| Compound | Symmetry | System | Functional | Remark | Result |
|---|---|---|---|---|---|
| 4H-SiC(0001), with one H on each top Si atom, after adsorbing 4.1 HF per nm² | - | 0.98 nm² cell | r2SCAN+rVV10 | a rebuilt layer, which a real surface needn't reach; on the hexagonally stacked one of this polytype's two terraces | average Bader charge before modification on lifted surface Si bonded to 2 added F 2.87 e; mean Bader charge after the modification, lifted surface Si bonded to 2 F of the added atoms 3.14 e; mean intact Si–C back-bond length prior to modification for a raised surface Si atom that binds 2 added F 1.879 angstrom; d_avg of uncleaved silicon–carbon back bonds once the surface is modified (lifted surface Si carrying 2 added F) 1.850 angstrom |
| GaP | - | H_{i}-Te_{P}, Q = +1, S = 1/2, point group ~Cs | PBEsol on HSE06 geometries | this charge is never the stable one | total spin population on the Ga atoms 0.45 electrons; total spin population on the H atoms 0.18 electrons; total spin population on the P atoms 0.37 electrons; total spin population on the Te atoms 0.01 electrons |
| H-terminated Ge(100)-(2×1) with one H per dimer atom | - | reaction Ge-H* + BCl3 → Ge-Cl* + BHCl2 (ligand's swap with surface hydrogen), 1.28 nm² surface cell | r2SCAN+rVV10 | not checked against measurements | reactant adsorption energy (negative if bound) -0.29 eV; energy of the separated products relative to the separated reactants -0.07 eV; E(adsorbed products) − E(separated reactants), before desorption -0.36 eV; desorption energy of the gas-phase product 0.29 eV |
| a-InGaZnO4 (6.9 OH/nm²) | - | band of the symmetric C-H stretch of CH3 bonded to C (2 modes per cell) at the reacting site before the step O-SiH2(NEt2)* + H2O → O-SiH2(OH)* + HNEt2 (earlier: SiH2(NEt2)2 binds at O-H and loses NEt2 as HNEt2), cell area 1.2 nm² | GGA-PBEsol | not checked against measurements; one small patch, and a learned potential made the glass; rough, from few k-points | IR band intensity per simulation cell (sum over both field directions parallel to the surface) 20 km/mol |
| alpha-quartz GeO2 | P3_121, #152 | S_{O} defect, M_tot = 0 μ_B at q = +2, M_tot = 1 μ_B at q = +1, metastable state at q = +1 | HISS | it has rearranged away from the named sites; the same atoms are lower as another defect | mass-weighted atomic displacement between the relaxed +2 and +1 charge states 8.43 amu^½ Å; largest atom displacement on changing charge state, +2/+1 0.48 angstrom |
| bixbyite In2O3 | Ia-3, #206 | Zn_{In}-F_{O}, charge +1, spin 1/2, on the In site with 6 O at a mean 2.19 Å, about C1 symmetry, nucleus: In with 6 O at 2.17 to 2.22 Å, 2.22 Å from the atom with the most spin | r2SCAN on HSE06 geometries | the isotropic part lacks core polarization | isotropic hyperfine coupling constant a_iso for ¹¹⁵In -78.7 MHz; b(¹¹⁵In) (A∥ = a + 2b) -0.32 MHz |
| B2Hf | P6/mmm, #191 | Fe_{Hf} defect | RPBE on r2SCAN geometries | not checked against measurements; may not be converged with the cell's size | Fe impurity formation energy, referenced to bulk Fe and bulk Hf 3.61 eV |
| alpha-Al2O3 | R-3c, #167 | Zr_{Al}-Y_{Al}, Q = -1, S = 1, ~C1 | PBEsol on HSE06 geometries | - | total spin population on the Al atoms 0.07 electrons; total spin population on the O atoms 0.57 electrons; total spin population on the Y atoms 0.34 electrons; total spin population on the Zr atoms 1.02 electrons |
| the reaction N2O* → NO* + N* on Ru(0001) precovered with 9.8 CO per nm² | - | 1.02 nm² cell | RPBE//rev-vdW-DF2 | the barrier may be too high, as the path starts above the reactants' lowest state | reverse activation energy relative to the separately adsorbed products 1.81 eV; transition-state energy referenced to the vapor-phase reactant 0.73 eV; ΔΔE_TS (covered − clean, each vs. gas phase) 0.88 eV |
| monoclinic HfO2 | P21/c | N on O's site next to Sr on Hf's site, charge +2, spin 1/2, on the O site with 3 Hf at a mean 2.08 Å, about C1 symmetry, nucleus: O with 1 N at 1.38 Å and 3 Hf at 2.24 to 2.37 Å, 1.38 Å from the atom with the most spin | r2SCAN on HSE06 geometries | - | oxygen-17 quadrupole coupling constant (QCC) -11.7 MHz; N↑ − N↓ in the atom's Voronoi cell 0.108 electrons |
| hexagonal BN | - | N_{B}-B_{N}, at the measured lattice, charge +1, spin 1/2, about Cs symmetry, nucleus: B with 3 N at 1.44 to 1.54 Å, 1.54 Å from the atom with the most spin | HSE06 hybrid DFT | in a test radical the isotropic part was over 25% off the all-electron value | A(¹¹B) principal value (smallest in magnitude) -8.81 MHz; intermediate-magnitude principal value of the ¹¹B hyperfine tensor -13.9 MHz; ¹¹B principal hyperfine component Azz (largest in magnitude) -14.3 MHz; core contribution to A_iso(¹¹B) 1.41 MHz |
| CH3CH2I(ad) → CH3CHI(ad) + H(ad) on EtCp/Mo(110) (EtCp precoverage 2.3 × 10¹⁴ cm⁻²) | - | surface cell area 1.75 nm² | harmonic transition-state theory on rev-vdW-DF2 | this method missed its lab check on clean surfaces' barriers; may be too fast, as any rise to the separated fragments isn't counted; a reactant or product has no intact minimum; further bonds break past the saddle | lg(k_fwd/s⁻¹) at 200 °C 2.6; lg(k_fwd/s⁻¹) at 300 °C 4.2; lg(k_fwd/s⁻¹) at 400 °C 5.4 |
| free-standing TiO2(100) thin film (rutile, P42/mnm, 6 cation layers) | - | 2×2 (54 Å²), 1×[O ⟶ 2 Cl] on each face | r2SCAN+rVV10 | not checked against measurements | surface energy (mean of both faces, relative to the crystal and free HCl and H2O at 0 K) 0.90 J/m²; ΔE per O → 2 Cl exchange vs. the bare slab (HCl in, H2O out, negative if favorable) -0.883 eV; magnitude of the vacuum potential step across the slab 0.01 eV; ionisation energy change ΔIE from the bare film (bulk band-edge reference, two-face average) 0.37 eV |
| a-In–Ga–Zn–O with cation ratio In:Ga:Zn = 5:1:6 | - | O atom (bonded to 1 In, 1 Ga and 1 Zn; to 1 In, 1 Ga and 2 Zn without the defect; 2.04 Å from the defect) at interstitial H (charge -1; as a hydroxyl; nearest metals Zn at 2.3 Å, In at 2.5 Å, Ga at 2.8 Å, In at 3.0 Å and Zn at 3.2 Å) | r2SCAN meta-GGA | not checked against measurements; a learned potential made the glass; it may ionize in a larger cell; metals trap two of the electrons, and in HSE06 such forms are almost never as stable as charge +1; includes a lasting rearrangement of the glass; without the cell's charged background, about 0.2 eV higher per unit of positive charge; with the core hole its sign may differ | O 1s binding energy shift without final-state effects, relative to the O average in the defect-free film -0.06 eV; initial-state O 1s core-level binding energy shift relative to the same atom in the defect-free structure -0.21 eV |
| α-cristobalite SiO2(101) with a single-silanol density of 4.9 nm⁻² | - | loss peak (mostly the O-H stretch of hydrogen-bonded OH bonded to Si) in the infrared difference spectrum (after less before, reacting groups only, field normal to the surface, 20 cm-1 line width) of the step O-Ru(C5H5)* + H2O → O-Ru(OH)* + CpH (earlier: RuCp2 binds at O-H and loses Cp as CpH), cell area 1.6 nm² | r2SCAN+rVV10 | not checked against measurements; the product may have lower forms | IR intensity loss per cell (equivalent single line of the same peak height) 17 km/mol |
| hydroxylated β-Ga2O3(010) surface (5.8 terminal OH nm⁻², 5.8 bridging OH nm⁻²) | - | reaction O-H* + Zr(NMe2)4 → O-Zr(NMe2)3* + HNMe2 (first ligand exchange), 1.37 nm² surface cell | rev-vdW-DF2//r2SCAN+rVV10 | not checked against measurements; a surface atom is also pulled from its site; other bonds change too | energy of the separated products relative to the separated reactants -1.47 eV; desorption energy of the gas-phase product 0.84 eV |
| single Pd adatom on θ-TaN(0001), with a full layer of NH in the places of the next N | - | prior to any reaction with the substrate | GGA-PBEsol | the same calculation in r2SCAN+rVV10 missed its lab check; an idealized termination | adsorption energy relative to the isolated gas-phase atom (positive = exothermic) 1.31 eV |
| Ir | Fm-3m | randomly placed Re atoms on Ir sites, 2.9 per 100 lattice sites, atoms at rest, averaged over directions | LDA + Kubo-Greenwood on PBEsol geometries | spin-orbit coupling, which is left out, would probably raise it | residual resistivity ρ0 3.6 μΩ cm; residual electrical resistivity normalized by defect concentration 1.2 μΩ cm per % of sites |
| short-circuited Mo(110)/Hf0.5Zr0.5O2(001)/Mo(110) capacitor with a polar Pca2_1 film | - | 8 cation planes thick, ordered alloy, bcc Mo strained to fit the film, single domain, polarization counted from cubic fluorite, with Ge in place of all the outermost cations at its top interface | r2SCAN+rVV10 | not checked against measurements; an interface reacted | average electron barrier of the two contacts, poled up minus poled down -0.81 eV; [E(P↑) − E(P↓)]/A -0.29 J/m²; first-order offset voltage applied to the top electrode to make Pup and P_down equally stable 0.34 V |
| Ta2N | P-31m | Bi migration by the vacancy mechanism, on Ta's site, paired with a vacancy of Ta | RPBE on r2SCAN geometries | the same calculation in r2SCAN missed its lab check | Q at fixed vacancy concentration 2.64 eV |
| Zn on Hf's site near the interface of amorphous HfO2 on amorphous InGaZn4O7 | - | 1.9 Å into the amorphous HfO2 from interface 2, at a site bonded to 8 O | HSE06 hybrid DFT | one site in one model; a metastable level; includes a wider rearrangement of the stack; a charge may be bound only by the small cell; this method missed its lab check; includes rebonding | Franck–Condon (vertical) transition level from charge -1 to -2, above Ev of a-InGaZn4O7 3.26 eV; energy gained by relaxing the defect in charge state -2 from the geometry of charge state -1 2.08 eV; ΔQ between the relaxed geometries of charge states -1 and -2 18.2 amu^½ Å |
| near-interface Ga vacancy in a pseudomorphic Al0.5Ga0.5N/GaN(0001) heterostructure | - | in GaN, 3.6 Å from interface 1 (GaN (0001), Ga face, against Al0.5Ga0.5N), 4 N neighbours | HSE06 hybrid DFT | one site in one model; this method missed its lab check | isotropic HFCC (14N) of the atom with the largest spin population, charge state 0 12.2 MHz |
| H/Si0.5Ge0.5(100)-(2×1) at a coverage of one H on each dimer atom | - | etch step (*Ge)2(*SiH)Ge• + CF4(g) → (*Ge)2(*SiH)GeF + CF3(g) (the dangling bond taking F from CF4), 1.22 nm² surface cell | transition-state theory on r2SCAN+rVV10 | this method missed its lab check on barriers; one random arrangement of the alloy; semilocal DFT tends to lower or remove radicals' barriers | log10 of the reaction rate per free site in s⁻¹ from the gas phase at 1 Torr and 25 °C -19.3; log10 of the reaction rate per free site in s⁻¹ from the gas phase at 1 Torr and 250 °C -9.4; log10 of the reaction rate per free site in s⁻¹ from the gas phase at 1 Torr and 600 °C -4.0; log base 10 of the per-second reaction rate constant of the adsorbed species at 25 °C -12.0; log base 10 of the per-second reaction rate constant of the adsorbed species at 250 °C -1.2 |
| O interstitial at the SiO2/Si0.5Ge0.5(001) interface (Si0.5Ge0.5 strained to Si) | - | 0.9 Å into Si0.5Ge0.5 from interface 2, bonded to 1 Ge + 1 Si at charge 0 and to 2 Si at charge -2 | HSE06 hybrid DFT | one site in one model; shallow levels aren't counted | charge state with the lowest formation energy at every Fermi level in the Si0.5Ge0.5 gap 0.00 e |